DFT results

Compound, System, Functional, Remark, ¹⁷O C_Q [MHz], Quadrupolar asymmetry parameter ηQ
amorphous InGaZnO4 (cooled at 270 K/ps), "O atom (bonded to 1 In and 2 Ga; to 2 In and 1 Ga without the defect; 2.70 Å from the defect) at interstitial H (charge -1; as a hydroxyl; nearest metals Zn at 2.4 Å, Ga at 2.4 Å, Ga at 2.8 Å, Ga at 3.4 Å and Ga at 3.6 Å)", DFT-r2SCAN, "such values missed their lab check; a learned potential made the glass; metals trap two of the electrons, and in HSE06 such forms are almost never as stable as charge +1; includes a lasting rearrangement of the glass", 5.34, 0.20